When loss of the CH3NC(CH3)NCH2 ligand from Ru(CH3NC(CH3)NCH2)* to the Ru(0001) surface, leaving Ru* is calculated with rev-vdW-DF2, the Ru-N bond length in the transition state (breaking bond) is 2.44 angstrom, the transition-state imaginary-mode wavenumber with immobile slab atoms, sign dropped is 79 cm^-1, the q_Bader(ads) at the TS is -0.57 e and the ΔE_ZPE‡ for the forward reaction is 0.02 eV.
When the reaction Ru(Me-amd)(CO)* → Ru(CO)* + Me-amd* on Ru/Si-terminated CsCl-type RuSi(110) (Me-amd: N,N'-dimethylacetamidinate) is calculated with rev-vdW-DF2, the Ru-N bond length in the transition state (breaking bond) is 3.05 angstrom, the transition-state imaginary-mode wavenumber with immobile slab atoms, sign dropped is 105 cm^-1, the q_Bader(ads) at the TS is -1.13 e and the ΔE_ZPE‡ for the forward reaction is -0.01 eV.